At the ωB97M-V//ωB97X-D3(BJ) level, gaseous V(OMe)2⁻ (triplet, anion of: dimethoxovanadium) shows an E_el(quintet) − E_el(triplet) of 0.53 eV. At the PBE0-D3(BJ)//ωB97X-D3(BJ) level, gaseous V(OH)2⁻ (triplet, anion of: dihydroxovanadium) (remark: a ground state's spin is unsure) shows an E_el(quintet) − E_el(triplet) of -0.01 eV. At the r²SCAN-D4//ωB97X-D3(BJ) level, gaseous Ru(NH2)2 (name: diamidoruthenium) (remark: a ground state's spin is unsure) shows an E_el(quintet) − E_el(triplet) of 0.13 eV. According to ωB97M-V//ωB97X-D3(BJ), gaseous WMe3⁻ (triplet, anion of: trimethyltungsten) (remark: spin-contaminated) has an E_el(quintet) − E_el(triplet) of 0.25 eV. According to ωB97M-V//ωB97X-D3(BJ), gaseous OsBr3⁺ (triplet, cation of: osmium tribromide) has an E_el(quintet) − E_el(triplet) of 0.39 eV. According to B2GP-PLYP-D3(BJ)//ωB97X-D3(BJ), gaseous RuF2(NH2)⁻ (triplet, anion of: amidodifluororuthenium) has an E_el(quintet) − E_el(triplet) of 0.23 eV. At the ωB97M-V//ωB97X-D3(BJ) level, gaseous Fe(NO)⁺ (triplet, cation of: nitrosyliron) (remark: spin-contaminated) shows an E_el(quintet) − E_el(triplet) of 0.53 eV. At the ωB97M-V//ωB97X-D3(BJ) level, gaseous Mo(CO)(PMe3) (name: carbonyl(trimethylphosphine)molybdenum) shows an E_el(quintet) − E_el(triplet) of 0.21 eV. According to r²SCAN-D4//ωB97X-D3(BJ), gaseous CrCl3⁺ (triplet, cation of: chromium trichloride) has an E_el(quintet) − E_el(triplet) of 1.10 eV. At the ωB97M-V//ωB97X-D3(BJ) level, gaseous Ru(NMe2)⁻ (triplet, anion of: (dimethylamido)ruthenium) (remark: spin-contaminated) shows an E_el(quintet) − E_el(triplet) of 0.17 eV. At the PBE0-D3(BJ)//ωB97X-D3(BJ) level, gaseous MoOF⁻ (triplet, anion of: fluorooxomolybdenum) shows an E_el(quintet) − E_el(triplet) of 0.17 eV. At the r²SCAN-D4//ωB97X-D3(BJ) level, gaseous CoF (name: cobalt monofluoride) (remark: a ground state's spin is unsure) shows an E_el(quintet) − E_el(triplet) of 0.18 eV. At the PBE0-D3(BJ)//ωB97X-D3(BJ) level, gaseous MoF2(OH)⁻ (triplet, anion of: difluoro(hydroxo)molybdenum) (remark: a ground state's spin is unsure) shows an E_el(quintet) − E_el(triplet) of -0.08 eV. At the r²SCAN-D4//ωB97X-D3(BJ) level, gaseous CoHF⁺ (triplet, cation of: fluorohydridocobalt) shows an E_el(quintet) − E_el(triplet) of 0.13 eV. According to B2GP-PLYP-D3(BJ)//ωB97X-D3(BJ), gaseous TiCp⁻ (triplet, anion of: (cyclopentadienyl)titanium) (remark: a ground state's spin is unsure) has an E_el(quintet) − E_el(triplet) of 0.31 eV. According to ωB97M-V//ωB97X-D3(BJ), gaseous RuCl2(OH)⁺ (triplet, cation of: dichloro(hydroxo)ruthenium) has an E_el(quintet) − E_el(triplet) of 0.36 eV. According to r²SCAN-D4//ωB97X-D3(BJ), gaseous Os(OH)2 (name: dihydroxoosmium) (remark: a ground state's spin is unsure) has an E_el(quintet) − E_el(triplet) of 0.19 eV. According to PBE0-D3(BJ)//ωB97X-D3(BJ), gaseous TaI2⁻ (triplet, anion of: tantalum diiodide) (remark: a ground state's spin is unsure) has an E_el(quintet) − E_el(triplet) of -0.08 eV. At the B2GP-PLYP-D3(BJ)//ωB97X-D3(BJ) level, gaseous IrF(NH2)⁺ (triplet, cation of: amidofluoroiridium) (remark: spin-contaminated) shows an E_el(quintet) − E_el(triplet) of 0.34 eV. At the PBE0-D3(BJ)//ωB97X-D3(BJ) level, gaseous Co(O)H2⁻ (triplet, anion of: dihydridooxocobalt) (remark: a ground state's spin is unsure) shows an E_el(quintet) − E_el(triplet) of -0.03 eV. According to PBE0-D3(BJ)//ωB97X-D3(BJ), gaseous Ta(SH) (name: (sulfanyl)tantalum) (remark: a ground state's spin is unsure) has an E_el(quintet) − E_el(triplet) of -0.05 eV. According to ωB97M-V//ωB97X-D3(BJ), gaseous ZrCp⁻ (triplet, anion of: (cyclopentadienyl)zirconium) (remark: spin-contaminated) has an E_el(quintet) − E_el(triplet) of 0.37 eV. According to ωB97M-V//ωB97X-D3(BJ), gaseous RuF2(NH2)⁺ (triplet, cation of: amidodifluororuthenium) has an E_el(quintet) − E_el(triplet) of 0.25 eV. According to r²SCAN-D4//ωB97X-D3(BJ), gaseous WF3⁻ (triplet, anion of: tungsten trifluoride) has an E_el(quintet) − E_el(triplet) of 0.36 eV.